Simulation summary

compound & symmetry & case & functional & remark & result \\
\hline
MnCu3Al6 & P3m1, No. 156 & (11-20) facet, 6.1 Å film & HSE12s & doubtful & DOS near E_F (about ±0.2 eV) 0.265 states/eV per atom; spin polarisation near the Fermi level -32.43 % \\
Pt5PdCo6 & Immm, No. 71 & - & DFT-r2SCAN & - & average distance between Co and its 12 nearest neighbours 2.661 angstrom \\